DFT results

Within transition-state theory on optB88-vdW//r2SCAN+rVV10, the reaction [C2H2N3]* + Ru(tmm)(CO)3 → [C2H2N3]Ru(tmm)(CO)2* + CO (Ru(tmm)(CO)3 = tricarbonyl(trimethylenemethane)ruthenium) at a full inhibitor layer of 1,2,4-triazole (bound by triazole → C2H2N3* + ½ H2; 5.4 per nm²), less one molecule per cell, on bare Cu(111) (1.48 nm² cell, gas at 10 Pa) (remark: not checked against measurements; a spectator ligand has slipped on or left its metal; an unconfirmed saddle; its electronic state is in doubt; the top may be a constrained point on the way into the layer; with estimated vibrations) is found to have a log10 of the net rate per site in s⁻¹ at 150 °C, ignoring competing reactions of -9.8, a log10 of the net rate per site in s⁻¹ at 250 °C, ignoring competing reactions of -8.1 and a log10 of the net rate per site in s⁻¹ at 350 °C, ignoring competing reactions of -7.0.
Bis(cyclopentadienyl)nickel adsorbed on a full inhibitor layer of (dimethylamino)trimethylsilane (bound by SiMe3(NMe2) + H* → SiC3H9* + C2H7N; 2.8 per nm²), less one molecule per cell, on a-SiO$_{2}$ (4.1 OH/nm²) (simulation cell cross-section 1.45 nm²) was studied in r2SCAN+rVV10 (remark: not checked against measurements; one patch of a glass that a learned potential made; the slab has a lower form), where its adsorption energy for molecular (undissociated) adsorption, negative if favorable equals -0.69 eV.
The reaction HfCl4 → HfCl3* + Cl* at a full inhibitor layer of (dimethylamino)trimethylsilane (bound by SiMe3(NMe2) + H* → SiC3H9* + C2H7N; 2.8 per nm²) on hydroxylated (0001) face of hexagonal wurtzite ZnO with OH in bridging positions at 5.6 groups per nm² (lateral cell area 1.44 nm², under 10 Pa of gas) was studied in transition-state theory on optB88-vdW//r2SCAN+rVV10 (remark: not checked against measurements; the polar slab has an unscreened field; with estimated vibrations), where its log10 k$_{fwd}$ (k$_{fwd}$ in s⁻¹, adsorbed reactant) at 250 °C equals -0.2.
(cyclopentadienyl)tris(dimethylamido)hafnium adsorbed on TiN(111), with a full layer of NH in the places of the next N (0.93 nm² cell) was studied in transition-state theory on r2SCAN+rVV10 (remark: not checked against measurements), where its activation energy for molecular desorption from the Arrhenius equation at 250 °C equals 0.83 eV, its log10 of the desorption prefactor of the molecularly adsorbed species in s⁻¹ at 250 °C equals 19.3, its log10 of the molecular desorption rate constant in s⁻¹ at 150 °C equals 9.3, its log10 of the molecular desorption rate constant in s⁻¹ at 250 °C equals 11.2 and its log10 of the molecular desorption rate constant in s⁻¹ at 350 °C equals 12.5.